Calculations on the reaction GeH3SiH3(g) + H* → GeH3* + SiH4(g) (exchange with a surface group; the molecule's Ge atom gives one of its own H atoms to the leaving group, and takes the surface's) at a surface Si atom on H-terminated Si(001)-(2×1) (2.36 nm² supercell) with RPBE//r2SCAN+rVV10 (remark: not checked against measurements) yield a ΔE_ads of the pre-reaction complex (negative when bound) of 0.37 eV, an E(separated products) − E(separated reactants) of -0.09 eV, a reaction energy ΔE from non-interacting reactants to adsorbed products, desorption not included of 0.03 eV and a volatile by-product desorption energy of -0.12 eV.
Calculations on the etch step (*NH)2(*O)Si(OH) + HF(g) → (*NH)2SiF(OH) + *OH (HF breaking the Si-O back bond) on amorphous Si2N2O surface with 1.7 NH2/nm², 3.4 OH/nm² and 3.4 NH/nm² (Si site with initial bond lengths Si-O 1.62, 1.66 Å and Si-N 1.70, 1.73 Å, breaking the 1.66 Å bond, 1.18 nm² cell) with HSE06-D3(BJ)//r2SCAN+rVV10 (remark: not checked against measurements; one patch of a glass that a learned potential made; one site of one small amorphous model; the surface is metastable, as it has a lower form) yield a ΔE_ads prior to reaction (< 0 when bound) of -0.85 eV.